Simulation summary

BAs in F-43m, #216 ((110) biaxial tension, equal in-plane strains, zero out-of-plane normal stress) was studied in r2SCAN meta-GGA, where its volume change (at 0.8% biaxial strain) equals 1.4 %, its volume change (at 2% biaxial strain) equals 3.6 %, its volume change (at 4% biaxial strain) equals 7.3 %, its volume change (at 6% biaxial strain) equals 11.2 %, its volume change (at 8% biaxial strain) equals 15.2 % and its volume change (at 10% biaxial strain) equals 19.4 %.